Relaxed structures from a DFT study of monolayer PtSe2 on a polar monolayer of CuBiP2S6; √3×√3 on 1×1 cells, rotated by 30°, the polar layer strained to fit

They can include metastable forms, forms that only their symmetry keeps from distorting, and reference structures, such as a clean host or a free molecule. Many lattices were held, and may come from another functional.

A free-standing sheet (1 Bi, 1 Cu, 2 P and 6 S atoms), relaxed in r2SCAN+rVV10:
10
Lattice="5.5307 -3.1932 0 5.5307 3.1932 0 0 0 18" pbc="T T F"
S 5.388 -1.253 7.287
S 1.752 -0.846 7.287
S 3.922 2.099 7.287
P 0 0 7.841
Bi 7.374 0 8.765
P 0 0 10.084
Cu 3.687 0 10.326
S 3.831 -2.21 10.703
S 1.701 0.981 10.703
S 5.529 1.23 10.703

A free-standing sheet (1 Bi, 1 Cu, 2 P and 6 S atoms), relaxed in rev-vdW-DF2:
10
Lattice="5.5691 -3.2153 0 5.5691 3.2153 0 0 0 18" pbc="T T F"
S 5.409 -1.256 7.275
S 1.777 -0.84 7.275
S 3.953 2.097 7.275
P 0 0 7.825
Bi 7.426 0 8.748
P 0 0 10.084
Cu 3.713 0 10.355
S 7.283 -2.211 10.711
S 9.412 0.982 10.711
S 5.582 1.23 10.711

A free-standing sheet (1 Bi, 1 Cu, 2 P, 3 Pt, 6 S and 6 Se atoms), loosely relaxed in rev-vdW-DF2:
19
Lattice="5.5691 -3.2153 0 5.5691 3.2153 0 0 0 24" pbc="T T F"
S 5.811 -1.123 7.101
S 9.205 -0.836 7.101
S 7.26 1.96 7.101
P 7.426 0 7.649
Bi 3.713 0 8.569
P 7.426 0 9.908
Cu 0 0 10.211
S 7.445 -1.985 10.541
S 5.697 0.976 10.541
S 9.135 1.009 10.541
Se 3.719 -2.143 14.236
Se 1.854 1.066 14.236
Se 5.566 1.077 14.236
Pt 0 0 15.575
Pt 3.713 0 15.569
Pt 7.426 0 15.561
Se 5.572 -1.068 16.899
Se 9.277 -1.071 16.899
Se 7.428 2.139 16.899

A free-standing sheet (1 Bi, 1 Cu, 2 P, 3 Pt, 6 S and 6 Se atoms), loosely relaxed in rev-vdW-DF2:
19
Lattice="5.5691 -3.2153 0 5.5691 3.2153 0 0 0 24" pbc="T T F"
S 5.812 -1.126 7.43
S 9.207 -0.834 7.43
S 7.257 1.96 7.43
P 7.426 0 7.973
Bi 3.713 0 8.899
P 7.426 0 10.233
Cu 0 0 10.537
S 7.445 -1.988 10.866
S 5.694 0.978 10.866
S 9.138 1.011 10.866
Se 1.855 -1.066 13.909
Se 5.564 -1.076 13.909
Se 3.719 2.142 13.909
Pt 3.713 -2.144 15.239
Pt 1.856 1.072 15.239
Pt 5.57 1.072 15.239
Se 0 0 16.57
Se 3.713 0 16.571
Se 7.426 0 16.574

A free-standing sheet (1 Bi, 1 Cu, 2 P, 3 Pt, 6 S and 6 Se atoms), loosely relaxed in rev-vdW-DF2:
19
Lattice="5.5691 -3.2153 0 5.5691 3.2153 0 0 0 24" pbc="T T F"
S 5.814 -1.129 7.451
S 9.209 -0.831 7.451
S 7.253 1.96 7.451
P 7.426 0 7.993
Bi 3.713 0 8.914
P 7.426 0 10.254
Cu 0 0 10.543
S 7.444 -1.991 10.883
S 5.692 0.98 10.883
S 9.141 1.011 10.883
Se 1.853 -1.058 13.892
Se 5.559 -1.082 13.892
Se 3.727 2.14 13.892
Pt 0 0 15.229
Pt 3.713 0 15.22
Pt 7.426 0 15.201
Se 7.429 -2.133 16.551
Se 5.577 1.064 16.551
Se 9.271 1.069 16.551

A free-standing sheet (1 Bi, 1 Cu, 2 P, 3 Pt, 6 S and 6 Se atoms), loosely relaxed in rev-vdW-DF2:
19
Lattice="5.5691 -3.2153 0 5.5691 3.2153 0 0 0 24" pbc="T T F"
S 5.829 -1.147 7.443
S 9.217 -0.809 7.443
S 7.23 1.956 7.443
P 7.426 0 7.987
Bi 3.713 0 8.861
P 7.426 0 10.247
S 7.49 -1.987 10.876
Cu 0 0 10.855
S 5.672 0.937 10.876
S 9.114 1.05 10.876
Se 0 0 13.85
Se 3.713 0 13.859
Se 7.426 0 13.874
Pt 3.712 -2.142 15.189
Pt 1.858 1.072 15.189
Pt 5.568 1.07 15.189
Se 5.57 -1.068 16.522
Se 9.278 -1.072 16.522
Se 7.428 2.141 16.522

A free-standing sheet (1 Bi, 1 Cu, 2 P, 3 Pt, 6 S and 6 Se atoms), loosely relaxed in rev-vdW-DF2:
19
Lattice="5.5691 -3.2153 0 5.5691 3.2153 0 0 0 24" pbc="T T F"
S 5.811 -1.123 7.104
S 9.205 -0.837 7.104
S 7.261 1.96 7.104
P 7.426 0 7.651
Bi 3.713 0 8.574
P 7.426 0 9.91
Cu 0 0 10.214
S 7.444 -1.984 10.545
S 5.698 0.976 10.545
S 9.135 1.008 10.545
Se 3.715 -2.143 14.232
Se 1.856 1.07 14.232
Se 5.568 1.073 14.232
Pt 1.856 -1.072 15.564
Pt 5.569 -1.072 15.564
Pt 3.713 2.144 15.564
Se 0 0 16.894
Se 3.713 0 16.895
Se 7.426 0 16.896

A free-standing sheet (1 Bi, 1 Cu, 2 P, 3 Pt, 6 S and 6 Se atoms), relaxed in r2SCAN+rVV10:
19
Lattice="5.5308 -3.1932 0 5.5308 3.1932 0 0 0 24" pbc="T T F"
S 5.777 -1.111 7.422
S 9.135 -0.827 7.422
S 7.211 1.939 7.422
P 7.374 0 7.974
Bi 3.687 0 8.864
P 7.374 0 10.219
Cu 0 0 10.711
S 7.412 -1.965 10.84
S 5.654 0.95 10.84
S 9.058 1.015 10.84
Se 0 0 13.89
Se 3.687 0 13.896
Se 7.374 0 13.912
Pt 1.845 -1.064 15.22
Pt 5.53 -1.063 15.22
Pt 3.687 2.127 15.22
Se 7.377 -2.127 16.55
Se 5.531 1.061 16.55
Se 9.215 1.065 16.55

A free-standing sheet (1 Bi, 1 Cu, 2 P, 3 Pt, 6 S and 6 Se atoms), loosely relaxed in rev-vdW-DF2:
19
Lattice="5.5691 -3.2153 0 5.5691 3.2153 0 0 0 24" pbc="T T F"
S 3.727 -1.989 7.453
S 1.983 0.982 7.453
S 5.428 1.007 7.453
Cu 7.426 0 7.814
P 3.713 0 8.073
Bi 0 0 9.422
P 3.713 0 10.336
S 2.104 -1.143 10.882
S 5.507 -0.822 10.882
S 3.528 1.965 10.882
Se 7.41 -2.139 13.885
Se 5.581 1.083 13.885
Se 9.286 1.056 13.885
Pt 0 0 15.221
Pt 3.713 0 15.191
Pt 7.426 0 15.214
Se 1.868 -1.068 16.544
Se 5.56 -1.063 16.544
Se 3.71 2.132 16.544

A free-standing sheet (1 Bi, 1 Cu, 2 P, 3 Pt, 6 S and 6 Se atoms), loosely relaxed in rev-vdW-DF2:
19
Lattice="5.5691 -3.2153 0 5.5691 3.2153 0 0 0 24" pbc="T T F"
S 3.726 -1.987 7.115
S 1.985 0.982 7.115
S 5.427 1.005 7.115
Cu 7.426 0 7.473
P 3.713 0 7.74
Bi 0 0 9.078
P 3.713 0 10
S 2.099 -1.12 10.555
S 5.49 -0.838 10.555
S 3.55 1.958 10.555
Se 5.57 -1.073 14.224
Se 9.282 -1.07 14.224
Se 7.424 2.143 14.224
Pt 3.713 -2.143 15.555
Pt 1.857 1.072 15.555
Pt 5.569 1.071 15.555
Se 0 0 16.885
Se 3.713 0 16.887
Se 7.426 0 16.886

A free-standing sheet (1 Bi, 1 Cu, 2 P, 3 Pt, 6 S and 6 Se atoms), loosely relaxed in rev-vdW-DF2:
19
Lattice="5.5691 -3.2153 0 5.5691 3.2153 0 0 0 24" pbc="T T F"
S 3.727 -1.988 7.387
S 1.984 0.981 7.387
S 5.427 1.006 7.387
Cu 7.426 0 7.748
P 3.713 0 8.011
Bi 0 0 9.353
P 3.713 0 10.271
S 2.102 -1.135 10.816
S 5.501 -0.827 10.816
S 3.535 1.962 10.816
Se 0 0 13.94
Se 7.426 0 13.946
Se 3.713 0 13.962
Pt 5.57 -1.073 15.278
Pt 9.282 -1.071 15.278
Pt 7.424 2.143 15.278
Se 3.713 -2.142 16.611
Se 1.858 1.071 16.611
Se 5.568 1.071 16.611

A free-standing sheet (1 Bi, 1 Cu, 2 P, 3 Pt, 6 S and 6 Se atoms), loosely relaxed in rev-vdW-DF2:
19
Lattice="5.5691 -3.2153 0 5.5691 3.2153 0 0 0 24" pbc="T T F"
S 3.726 -1.987 7.096
S 1.985 0.982 7.096
S 5.427 1.005 7.096
Cu 7.426 0 7.454
P 3.713 0 7.722
Bi 0 0 9.059
P 3.713 0 9.984
S 2.099 -1.123 10.534
S 5.492 -0.836 10.534
S 3.547 1.959 10.534
Se 5.574 -1.074 14.245
Se 9.281 -1.067 14.245
Se 7.421 2.141 14.245
Pt 0 0 15.58
Pt 3.713 0 15.57
Pt 7.426 0 15.58
Se 3.713 -2.14 16.907
Se 1.86 1.069 16.907
Se 5.566 1.07 16.907

A free-standing sheet (1 Bi, 1 Cu, 2 P, 3 Pt, 6 S and 6 Se atoms), loosely relaxed in rev-vdW-DF2:
19
Lattice="5.5691 -3.2153 0 5.5691 3.2153 0 0 0 24" pbc="T T F"
S 3.727 -1.988 7.424
S 1.984 0.982 7.424
S 5.427 1.006 7.424
Cu 7.426 0 7.785
P 3.713 0 8.047
Bi 0 0 9.391
P 3.713 0 10.308
S 2.102 -1.138 10.854
S 5.503 -0.826 10.854
S 3.533 1.964 10.854
Se 0 0 13.899
Se 3.713 0 13.926
Se 7.426 0 13.906
Pt 7.424 -2.143 15.234
Pt 5.57 1.073 15.234
Pt 9.282 1.071 15.234
Se 1.858 -1.071 16.569
Se 5.568 -1.071 16.569
Se 3.712 2.142 16.569

A free-standing sheet (1 Bi, 1 Cu, 2 P, 3 Pt, 6 S and 6 Se atoms), relaxed in r2SCAN+rVV10:
19
Lattice="5.5308 -3.1932 0 5.5308 3.1932 0 0 0 24" pbc="T T F"
S 3.688 -1.965 7.397
S 1.985 0.982 7.397
S 5.389 0.983 7.397
Cu 7.374 0 7.774
P 3.687 0 8.013
Bi 0 0 9.341
P 3.687 0 10.258
S 2.083 -1.108 10.808
S 5.449 -0.835 10.808
S 3.53 1.943 10.808
Se 7.37 -2.128 13.953
Se 5.534 1.068 13.953
Se 9.219 1.06 13.953
Pt 1.844 -1.065 15.278
Pt 5.531 -1.064 15.278
Pt 3.687 2.128 15.278
Se 0 0 16.604
Se 3.687 0 16.608
Se 7.374 0 16.605

A free-standing sheet (1 Bi, 1 Cu, 2 P, 3 Pt, 6 S and 6 Se atoms), relaxed in rev-vdW-DF2:
19
Lattice="5.5691 -3.2153 0 5.5691 3.2153 0 0 0 24" pbc="T T F"
S 5.828 -1.147 7.478
S 9.218 -0.81 7.478
S 7.231 1.957 7.478
P 7.426 0 8.02
Bi 3.713 0 8.897
P 7.426 0 10.281
S 7.494 -1.987 10.912
Cu 0 0 10.938
S 5.67 0.934 10.912
S 9.112 1.053 10.912
Se 0 0 13.808
Se 3.713 0 13.815
Se 7.426 0 13.837
Pt 1.859 -1.072 15.142
Pt 5.568 -1.069 15.142
Pt 3.711 2.141 15.142
Se 7.429 -2.14 16.478
Se 5.57 1.067 16.478
Se 9.277 1.073 16.478

A free-standing sheet (1 Bi, 1 Cu, 2 P, 3 Pt, 6 S and 6 Se atoms), relaxed in rev-vdW-DF2:
19
Lattice="5.5691 -3.2153 0 5.5691 3.2153 0 0 0 24" pbc="T T F"
S 3.727 -1.988 7.429
S 1.984 0.982 7.429
S 5.427 1.006 7.429
Cu 7.426 0 7.79
P 3.713 0 8.051
Bi 0 0 9.397
P 3.713 0 10.313
S 2.102 -1.135 10.862
S 5.501 -0.828 10.862
S 3.535 1.962 10.862
Se 7.42 -2.142 13.907
Se 5.573 1.076 13.907
Se 9.284 1.066 13.907
Pt 1.857 -1.072 15.237
Pt 5.569 -1.071 15.237
Pt 3.712 2.143 15.237
Se 0 0 16.566
Se 3.713 0 16.571
Se 7.426 0 16.568

A free-standing sheet (1 Bi, 1 Cu, 2 P and 6 S atoms), relaxed in optB86b-vdW:
10
Lattice="5.5646 -3.2127 0 5.5646 3.2127 0 0 0 18" pbc="T T F"
S 5.403 -1.253 7.278
S 1.778 -0.84 7.278
S 3.948 2.093 7.278
P 0 0 7.825
Bi 7.419 0 8.752
P 0 0 10.082
Cu 3.71 0 10.331
S 7.279 -2.211 10.708
S 9.404 0.984 10.708
S 5.575 1.227 10.708

A free-standing sheet (1 Bi, 1 Cu, 2 P, 3 Pt, 6 S and 6 Se atoms), relaxed in optB86b-vdW:
19
Lattice="5.5646 -3.2127 0 5.5646 3.2127 0 0 0 24" pbc="T T F"
S 5.821 -1.146 7.475
S 9.211 -0.811 7.475
S 7.226 1.957 7.475
P 7.419 0 8.016
Bi 3.71 0 8.896
P 7.419 0 10.275
S 7.486 -1.987 10.906
Cu 0 0 10.898
S 5.665 0.936 10.906
S 9.107 1.051 10.906
Se 0 0 13.809
Se 3.71 0 13.817
Se 7.419 0 13.838
Pt 1.858 -1.071 15.145
Pt 5.563 -1.069 15.145
Pt 3.708 2.139 15.145
Se 7.423 -2.139 16.482
Se 5.566 1.067 16.482
Se 9.27 1.072 16.482

A free-standing sheet (1 Bi, 1 Cu, 2 P, 3 Pt, 6 S and 6 Se atoms), relaxed in optB86b-vdW:
19
Lattice="5.5646 -3.2127 0 5.5646 3.2127 0 0 0 24" pbc="T T F"
S 3.722 -1.988 7.43
S 1.982 0.983 7.43
S 5.425 1.005 7.43
Cu 7.419 0 7.809
P 3.71 0 8.051
Bi 0 0 9.391
P 3.71 0 10.31
S 2.099 -1.135 10.857
S 5.498 -0.828 10.857
S 3.532 1.963 10.857
Se 7.414 -2.141 13.905
Se 5.568 1.075 13.905
Se 9.276 1.065 13.905
Pt 1.856 -1.071 15.236
Pt 5.564 -1.07 15.236
Pt 3.709 2.141 15.236
Se 0 0 16.566
Se 3.71 0 16.571
Se 7.419 0 16.568
